Computed values

HSE06 ΔSCF on r2SCAN+rVV10 geometries gives an S atom (bonded to 2 H, and to Ga of the surface) of intact adsorbed H2S on clean GaAs(110) (surface coverage 0.74 nm⁻²) (remark: not checked against measurements) a core-level S 2p3/2 binding-energy shift (relative to S bonded to 2 H in gaseous H2S) of -1.62 eV.
r2SCAN gives vacancy-mediated migration of Ag in NbN (space group P-6m2, #187) (substitutional on the Nb site, paired with V_Nb) (remark: this method missed its lab check) an activation energy of diffusion at a fixed vacancy concentration of 2.17 eV.
binary-encounter-Bethe (BEB) theory on Hartree-Fock orbitals with an ωB97M-V threshold predicts that gaseous Se(OMe)2 (name: dimethoxoselenium) (remark: this method missed its lab check) has a peak total electron-impact ionization cross section of 12.1 Å².
LAK on r2SCAN geometries gives BAs (F-43m) with S on 6.25% of the As sites (2.3×10²¹ cm⁻³) (periodic array of neutral dopants, at the undoped r2SCAN lattice, no spin-orbit coupling) (remark: the same calculation in HSE06 missed its lab check) an optical effective mass (undoped host with as many electrons in rigid bands) of 0.419 m_e and a unscreened plasma energy (undoped host with as many electrons in rigid bands) of 2.74 eV.
HSE06 on r2SCAN geometries gives an O atom (bonded to 3 In and 1 Zn at 1.92 to 2.28 Å) in amorphous indium zinc oxide with an atomic In:Zn ratio of 1:1 (defect-free quenched configuration #7) (remark: such values missed their lab check; a learned potential made the glass) a quadrupole coupling C_Q of ¹⁷O of 1.18 MHz.
HSE06 gives the (Se_P–Cd_In) defect complex in zinc-blende InP (space group F-43m, #216) (lowest formation energy configuration for each q) a lowest principal value of the elastic dipole (positive if it expands the crystal) (charge 0) of 2.5 eV, a middle principal value of the elastic dipole (positive if it expands the crystal) (charge 0) of 3.1 eV and a highest principal value of the elastic dipole (positive if it expands the crystal) (charge 0) of 3.1 eV.
r2SCAN+rVV10 predicts that wurtzite ZnS with Cd on 41.7% of the cation sites (stress-free, one quasi-random Zn28Cd20S48 cell) has a mean Bader charge of Zn of 0.98 e, a mean Bader charge of Cd of 0.93 e and a mean Bader charge of S of -0.96 e.
B2GP-PLYP-D3(BJ)//ωB97X-D3(BJ) gives the gas-phase dissociation Ti(OMe)4(OMe2) → Ti(OMe)4 + Me2O (remark: not checked against measurements) a bond dissociation energy at 0 K of 0.39 eV.
HSE06 gives Ge on Zr's site next to Mg on Zr's site in monoclinic ZrO2 (space group P21/c) (charge -1, spin 1/2, about C1 symmetry, nucleus: Zr with 7 O at 2.04 to 2.29 Å, 6.69 Å from the atom with the most spin) (remark: this charge is never the stable one; the isotropic part is numerically unsure by about 3 MHz; the isotropic part lacks core polarization) a principal ⁹¹Zr hyperfine value (smallest in size) of -0.84 MHz, a principal ⁹¹Zr hyperfine value (middle in size) of -0.85 MHz and a principal ⁹¹Zr hyperfine value (largest in size) of -1.52 MHz.
optB88-vdW//rev-vdW-DF2 predicts that the reaction MoF6* → MoF5* + F* on Si-terminated Mo3Si(110) precovered with 17.7 Mo per nm² (1.35 nm² cell) (remark: the same calculation in rev-vdW-DF2 missed its lab check on clean surfaces' barriers; no saddle, as the path falls straight to the products) has an energy of the proposed path's top relative to the gas-phase reactant of -5.67 eV.
r2SCAN gives an O atom (bonded to 2 In and 2 Ga; 2.48 Å from the defect) at an O vacancy holding one H (charge +1; as H on metal; the missing O was bonded to 3 In and 1 Ga; nearest metals In at 2.1 Å, In at 2.3 Å, In at 2.3 Å, Ga at 2.4 Å and Ga at 3.7 Å) in amorphous 3:2:1 indium-gallium-zinc oxide (remark: not checked against measurements; a learned potential made the glass; without the cell's charged background, about 0.2 eV higher per unit of positive charge; with the core hole its sign may differ) an initial-state O 1s binding-energy shift (relative to its element's mean in the defect-free film) of 0.75 eV and an initial-state O 1s binding-energy shift (relative to the same atom without the defect) of 0.42 eV.
PBEsol on r2SCAN geometries predicts that vacancy-mediated migration of Zr in RuAl (space group Pm-3m, #221) (starting from Zr_Ru + V_Ru, lowest-energy pair with Zr moved to the Al site) (remark: not checked against measurements; an upper bound; activation energies built on it missed their lab check) has a migration barrier (in all three dimensions) of 2.61 eV and a top of the highest hop in which the guest moves (above the lowest guest-vacancy pair) of 1.57 eV.
binary-encounter-Bethe (BEB) theory on G0W0 levels//ωB97X-D3(BJ) gives gaseous WO2Br (name: bromodioxotungsten) (remark: not checked against measurements) a total electron-impact ionization cross section at 70 eV of 11.2 Å², a total electron-impact ionization cross section at 100 eV of 11.1 Å², a total electron-impact ionization cross section at 200 eV of 9.11 Å², a total electron-impact ionization cross section at 500 eV of 5.49 Å² and a total electron-impact ionization cross section at 1000 eV of 3.36 Å².
optB88-vdW//rev-vdW-DF2 gives *RuF5 → *RuF4 + *F on Ru(0001) predosed with fluorine to 11.8 atoms nm⁻² (in-plane cell area 1.02 nm²) (remark: the same calculation in rev-vdW-DF2 missed its lab check on clean surfaces' barriers; an adsorbed state may be short-lived; the barrier may be too high, as the path starts above the reactants' lowest state) an activation barrier from the adsorbed reactant of 0.84 eV.
PBEsol ΔSCF on r2SCAN+rVV10 geometries predicts that a C atom (in C4H11O3P; bonded to 2 H and 2 C; C-C 1.52 to 1.53 Å) of reacted BuPO3H2 (bonded to the surface, from which Cl came loose) on 2×1-reconstructed Si(100) slab with both atoms of every dimer singly Cl-terminated (surface coverage 0.42 nm⁻²) (remark: its lab check passed, but had no case like this; other products may be lower) has a core-level C 1s binding energy (from the vacuum level of the adsorbate-free surface, calibrated to one measured line) of 290.34 eV.
LAK on r2SCAN geometries predicts that hexagonal GaN (P63mc) in which F substitutes for 1.39% of the N (dopant concentration 6.1×10²⁰ cm⁻³) (periodic array of neutral dopants, undoped r2SCAN lattice, site symmetry m, no SOC) (remark: not checked against measurements; another form is close in energy, and other methods may prefer it) has a dopant scattering potential for electrons (rms matrix element times cell volume, between states 0.40 Å⁻¹ apart and 0.65 eV from the band edge) of 180 eV Å³.